| Crystal | Symmetry | Case | Theory | Remark | Specific surface energy [J/m^2] |
|---|---|---|---|---|---|
| (001) Ag₂MnGeTe₄ surface | I4̄2m, #121 | - | r²SCAN | may be polar | 0.51 |
| (112̄0) Nb₂CuAl₃ surface | R3̄m, #166 | - | r2SCAN+rVV10 | - | 2.52 |
| ZrRhCu | Cmcm | (130) surface | r²SCAN | - | 1.68 |
| (321) La₃Au₃Bi₄ surface | I4̄3d, #220 | - | r²SCAN | may be polar | 0.87 |
| HfNiAl | P-62m | (11-21) surface, no spin | r²SCAN | - | 2.09 |
| (101) V₆Mo₅Ir surface | Immm, #71 | - | r²SCAN | - | 3.28 |
| (100) Mg₂Hg surface | Pnma, #62 | - | r2SCAN+rVV10 | - | 0.86 |
| LiScSiO4 | Pnma | (010) surface | r2SCAN+rVV10 | may be polar | 1.71 |
| (101̄1) Sr₃CaIrO₆ surface | R3̄c, #167 | - | r²SCAN | - | 1.26 |
| Y4Zr3O12 | P-1 | (01-2) surface | r2SCAN+rVV10 | - | 1.17 |
| (130) Ti₄GaN₂ surface | Cmcm, #63 | - | r²SCAN | - | 1.82 |
| (011̄2) Rb₃CuSe₂ surface | R3̄c, #167 | - | r2SCAN+rVV10 | - | 0.32 |
| (101̄) SrP₂ surface | P2₁/c, #14 | - | r2SCAN+rVV10 | - | 0.84 |
| SrZn5 | Pnma | (201) surface | r²SCAN | - | 0.98 |
| (100) CaMnSnO₄ surface | Pnma, #62 | - | r2SCAN+U | - | 0.76 |
| (311) BSb surface | F4̄3m, #216 | - | r²SCAN | may be polar | 1.27 |